First-principles data

The (0 1 0) facet of PdNiGeSi (Pmn2_1) (slab thickness = 5.7 Å) was studied in DFT-r2SCAN, where its density of states within about 0.2 eV of the Fermi level equals 0.479 states/eV per atom.
beta-brass (CuZn) (Pm-3m) was studied in PBEsol+D3(BJ), where its density of states within about 0.2 eV of the Fermi level equals 0.247 states/eV per atom and its mean Fermi velocity equals 13.72 10⁵ m/s.
Ge2Si (I4/mmm) was studied in rev-vdW-DF2 (remark: doubtful: the k-mesh, or the interpolation on it, may be too coarse), where its density of states within about 0.2 eV of the Fermi level equals 0.442 states/eV per atom and its mean Fermi velocity equals 11.06 10⁵ m/s.
Within DFT-r2SCAN, the (0 1 0) facet of PtGe2 (Pnnm) (slab thickness = 12.4 Å) is found to have a density of states within about 0.2 eV of the Fermi level of 0.408 states/eV per atom.
The (1 0 0) facet of CrCTe (Pmn2_1) (slab thickness = 6.8 Å) was studied in AM05, where its density of states within about 0.2 eV of the Fermi level equals 0.295 states/eV per atom, its spin polarisation near the Fermi level equals 92.80 % and its largest spin moment on one atom equals 2.237 μB.
The (1 1 0) facet of β′-AgCd (slab thickness = 11.7 Å) was studied in r2SCAN+D3(BJ), where its density of states within about 0.2 eV of the Fermi level equals 0.357 states/eV per atom.
AuBi2 (Fm-3m) was studied in DFT-PBEsol (remark: doubtful), where its density of states within about 0.2 eV of the Fermi level equals 0.271 states/eV per atom.
Within DFT-PBE, the (0 0 1) facet of C49-TiSi2 (slab thickness = 8.9 Å) is found to have a density of states within about 0.2 eV of the Fermi level of 0.346 states/eV per atom.